First-principles data

Crystal; Symmetry; Functional; Compression modulus [GPa]
hexagonal BaAuSn; P6̄m2; SevenNet-0 (machine-learned potential); 42
PbSi4C5; I-4; PBEsol; 194